DFT results

amorphous oxide with a metal composition of In:Ga:Zn = 1:4:1, O atom (bonded to 1 In and 2 Ga; 3.42 Å from the defect) at interstitial H (charge -1; as H on metal; nearest metals Ga at 1.7 Å, Zn at 1.9 Å, Zn at 2.6 Å, Ga at 3.1 Å and Ga at 3.3 Å) | DFT-r2SCAN (remark: not checked against measurements; a learned potential made the glass; usually not the lowest form at this charge; without the cell's charged background, about 0.2 eV higher per unit of positive charge; with the core hole its sign may differ) | O 1s XPS binding energy shift (initial-state approximation) referenced to the mean of all O sites in the defect-free film: 0.42 eV | initial-state oxygen 1s core-electron binding energy minus that of the same atom without the defect: 0.22 eV
amorphous oxide with a metal composition of In:Ga:Zn = 2:1:3, O atom (bonded to 1 In, 1 Ga and 2 Zn; 3.38 Å from the defect) at interstitial H (charge -1; as a hydroxyl; nearest metals Zn at 2.3 Å, In at 2.5 Å, Zn at 2.6 Å, In at 2.8 Å and In at 2.8 Å) | DFT-r2SCAN (remark: not checked against measurements; a learned potential made the glass; it may ionize in a larger cell; metals trap two of the electrons, and in HSE06 such forms are almost never as stable as charge +1; without the cell's charged background, about 0.2 eV higher per unit of positive charge; with the core hole its sign may differ) | O 1s XPS binding energy shift (initial-state approximation) referenced to the mean of all O sites in the defect-free film: -0.23 eV | initial-state oxygen 1s core-electron binding energy minus that of the same atom without the defect: 0.13 eV
amorphous oxide with a metal composition of In:Ga:Zn = 2:3:1, O atom (bonded to 3 Ga and 1 Zn; to 1 In and 3 Ga without the defect; 3.01 Å from the defect) at interstitial H (charge -1; as a hydroxyl; nearest metals Ga at 2.3 Å, Ga at 2.4 Å, In at 2.7 Å, In at 2.8 Å and In at 3.0 Å) | DFT-r2SCAN (remark: not checked against measurements; a learned potential made the glass; metals trap two of the electrons, and in HSE06 such forms are almost never as stable as charge +1; includes a lasting rearrangement of the glass; without the cell's charged background, about 0.2 eV higher per unit of positive charge; with the core hole its sign may differ) | O 1s XPS binding energy shift (initial-state approximation) referenced to the mean of all O sites in the defect-free film: -0.31 eV | initial-state oxygen 1s core-electron binding energy minus that of the same atom without the defect: -0.20 eV
amorphous Ga-Zn oxide (Ga:Zn = 1:1), O atom (bonded to 1 Ga and 3 Zn; 3.22 Å from the defect) at an O vacancy (charge 0; the missing O was bonded to 1 Ga and 2 Zn; nearest metals Ga at 1.5 Å, Zn at 1.6 Å, Zn at 1.7 Å, Zn at 3.5 Å and Zn at 3.6 Å) | DFT-r2SCAN (remark: not checked against measurements; a learned potential made the glass; with the core hole its sign may differ) | O 1s XPS binding energy shift (initial-state approximation) referenced to the mean of all O sites in the defect-free film: 0.26 eV | initial-state oxygen 1s core-electron binding energy minus that of the same atom without the defect: 0.05 eV
amorphous oxide with a metal composition of In:Ga:Zn = 4:1:1, O atom (bonded to 3 In; 2.58 Å from the defect) at interstitial H (charge -1; as H on metal; nearest metals In at 1.9 Å, In at 2.0 Å, In at 2.7 Å, In at 2.9 Å and In at 3.5 Å) | DFT-r2SCAN (remark: not checked against measurements; a learned potential made the glass; usually not the lowest form at this charge; without the cell's charged background, about 0.2 eV higher per unit of positive charge; with the core hole its sign may differ) | O 1s XPS binding energy shift (initial-state approximation) referenced to the mean of all O sites in the defect-free film: 0.17 eV | initial-state oxygen 1s core-electron binding energy minus that of the same atom without the defect: -0.01 eV
amorphous oxide of In and Ga in the atomic ratio 1:2, O atom (bonded to 1 In and 2 Ga; 3.38 Å from the defect) at an O vacancy (charge 0; the missing O was bonded to 2 In and 1 Ga; nearest metals Ga at 1.4 Å, In at 2.1 Å, In at 2.5 Å, Ga at 2.9 Å and Ga at 3.3 Å) | DFT-r2SCAN (remark: not checked against measurements; a learned potential made the glass; with the core hole its sign may differ) | O 1s XPS binding energy shift (initial-state approximation) referenced to the mean of all O sites in the defect-free film: -0.48 eV | initial-state oxygen 1s core-electron binding energy minus that of the same atom without the defect: 0.09 eV
amorphous oxide of In and Ga in the atomic ratio 1:5, O atom (bonded to 3 Ga; 2.38 Å from the defect) at an O vacancy holding two H (charge 0; as two H on metals; the missing O was bonded to 3 Ga; nearest metals Ga at 1.9 Å, Ga at 1.9 Å, Ga at 2.1 Å, Ga at 3.1 Å and Ga at 3.6 Å) | DFT-r2SCAN (remark: not checked against measurements; a learned potential made the glass; with the core hole its sign may differ) | O 1s XPS binding energy shift (initial-state approximation) referenced to the mean of all O sites in the defect-free film: 0.21 eV | initial-state oxygen 1s core-electron binding energy minus that of the same atom without the defect: -0.01 eV
amorphous oxide of Ga and Zn in the atomic ratio 5:1, O atom (bonded to 2 Ga and 1 Zn; 2.68 Å from the defect) at an O vacancy holding one H (charge +1; as H on metal; the missing O was bonded to 2 Ga and 1 Zn; nearest metals Ga at 1.7 Å, Zn at 2.0 Å, Ga at 2.5 Å, Ga at 2.8 Å and Ga at 3.2 Å) | DFT-r2SCAN (remark: not checked against measurements; a learned potential made the glass; without the cell's charged background, about 0.2 eV higher per unit of positive charge; with the core hole its sign may differ) | O 1s XPS binding energy shift (initial-state approximation) referenced to the mean of all O sites in the defect-free film: -0.07 eV | initial-state oxygen 1s core-electron binding energy minus that of the same atom without the defect: -0.02 eV
amorphous In-Ga oxide (In:Ga = 1:1), O atom (bonded to 2 In and 2 Ga; 3.05 Å from the defect) at interstitial H (charge -1; as H on metal; nearest metals Ga at 1.8 Å, In at 2.1 Å, In at 2.3 Å, In at 3.0 Å and Ga at 3.3 Å) | DFT-r2SCAN (remark: not checked against measurements; a learned potential made the glass; usually not the lowest form at this charge; without the cell's charged background, about 0.2 eV higher per unit of positive charge; with the core hole its sign may differ) | O 1s XPS binding energy shift (initial-state approximation) referenced to the mean of all O sites in the defect-free film: 0.47 eV | initial-state oxygen 1s core-electron binding energy minus that of the same atom without the defect: -0.11 eV
amorphous oxide of In and Zn in the atomic ratio 1:5, O atom (bonded to 1 In and 2 Zn; 3.12 Å from the defect) at an O vacancy holding one H (charge +1; as H on metal; the missing O was bonded to 1 In and 3 Zn; nearest metals In at 2.0 Å, Zn at 2.1 Å, Zn at 2.3 Å, Zn at 3.1 Å and Zn at 3.2 Å) | DFT-r2SCAN (remark: not checked against measurements; a learned potential made the glass; without the cell's charged background, about 0.2 eV higher per unit of positive charge; with the core hole its sign may differ) | O 1s XPS binding energy shift (initial-state approximation) referenced to the mean of all O sites in the defect-free film: -0.26 eV | initial-state oxygen 1s core-electron binding energy minus that of the same atom without the defect: -0.06 eV
amorphous oxide of In and Ga in the atomic ratio 2:1, O atom (bonded to 4 In; 3.00 Å from the defect) at interstitial H (charge -1; as H on metal; nearest metals Ga at 1.5 Å, In at 2.5 Å, Ga at 2.6 Å, Ga at 3.1 Å and In at 3.4 Å) | DFT-r2SCAN (remark: not checked against measurements; a learned potential made the glass; usually not the lowest form at this charge; includes a lasting rearrangement of the glass; without the cell's charged background, about 0.2 eV higher per unit of positive charge; with the core hole its sign may differ) | O 1s XPS binding energy shift (initial-state approximation) referenced to the mean of all O sites in the defect-free film: 0.00 eV | initial-state oxygen 1s core-electron binding energy minus that of the same atom without the defect: 0.15 eV
amorphous In-Ga-Zn oxide (In:Ga:Zn = 1:2:1), O atom (bonded to 3 Ga and 1 Zn; 3.04 Å from the defect) at interstitial H (charge +1; as a hydroxyl; nearest metals Ga at 2.4 Å, Ga at 2.4 Å, Zn at 2.6 Å, Zn at 2.7 Å and In at 2.8 Å) | DFT-r2SCAN (remark: not checked against measurements; a learned potential made the glass; without the cell's charged background, about 0.2 eV higher per unit of positive charge; with the core hole its sign may differ) | O 1s XPS binding energy shift (initial-state approximation) referenced to the mean of all O sites in the defect-free film: 0.74 eV | initial-state oxygen 1s core-electron binding energy minus that of the same atom without the defect: 0.15 eV
Ga$_2$O$_3$ (amorphous), O atom (bonded to 2 Ga; to 3 Ga without the defect; 3.12 Å from the defect) at an O vacancy holding one H (charge +1; as H on metal; the missing O was bonded to 3 Ga; nearest metals Ga at 1.9 Å, Ga at 2.2 Å, Ga at 2.2 Å, Ga at 3.2 Å and Ga at 3.4 Å) | DFT-r2SCAN (remark: not checked against measurements; a learned potential made the glass; without the cell's charged background, about 0.2 eV higher per unit of positive charge; with the core hole its sign may differ) | O 1s XPS binding energy shift (initial-state approximation) referenced to the mean of all O sites in the defect-free film: -1.08 eV | initial-state oxygen 1s core-electron binding energy minus that of the same atom without the defect: -0.53 eV
amorphous oxide of In and Zn in the atomic ratio 1:2, O atom (neighbours Zn at 2.00 Å (which has 3 O), Zn at 2.02 Å (4 O), In at 2.11 Å (4 O), In at 2.31 Å (6 O); 2.66 Å from the defect) at an O vacancy (charge 0; the missing O was bonded to 2 In and 2 Zn; nearest metals In at 1.8 Å, Zn at 1.8 Å, Zn at 2.5 Å, In at 2.7 Å and Zn at 3.1 Å) | DFT-r2SCAN (remark: not checked against measurements; a learned potential made the glass; with the core hole its sign may differ) | O 1s XPS binding energy shift (initial-state approximation) referenced to the mean of all O sites in the defect-free film: 0.62 eV | initial-state oxygen 1s core-electron binding energy minus that of the same atom without the defect: 0.30 eV
amorphous oxide of In and Ga in the atomic ratio 3:1, O atom (bonded to 2 In and 1 Ga; 3.23 Å from the defect) at an O vacancy holding one H (charge -1; as H on metal; the missing O was bonded to 2 In and 2 Ga; nearest metals Ga at 1.8 Å, In at 2.3 Å, In at 2.6 Å, Ga at 3.4 Å and Ga at 3.5 Å) | DFT-r2SCAN (remark: not checked against measurements; a learned potential made the glass; the structure isn't a minimum in HSE06; it may ionize in a larger cell; metals trap two of the electrons, and in HSE06 such forms are almost never as stable as charge +1; includes a lasting rearrangement of the glass; without the cell's charged background, about 0.2 eV higher per unit of positive charge; with the core hole its sign may differ) | O 1s XPS binding energy shift (initial-state approximation) referenced to the mean of all O sites in the defect-free film: 0.09 eV | initial-state oxygen 1s core-electron binding energy minus that of the same atom without the defect: 0.23 eV
amorphous oxide of In and Zn in the atomic ratio 5:1, O atom (bonded to 4 In; 3.54 Å from the defect) at an O vacancy (charge +2; the missing O was bonded to 4 In; nearest metals In at 2.3 Å, In at 2.7 Å, In at 2.7 Å, In at 2.9 Å and In at 3.5 Å) | DFT-r2SCAN (remark: not checked against measurements; a learned potential made the glass; includes a lasting rearrangement of the glass; without the cell's charged background, about 0.2 eV higher per unit of positive charge; with the core hole its sign may differ) | O 1s XPS binding energy shift (initial-state approximation) referenced to the mean of all O sites in the defect-free film: 0.11 eV | initial-state oxygen 1s core-electron binding energy minus that of the same atom without the defect: -0.06 eV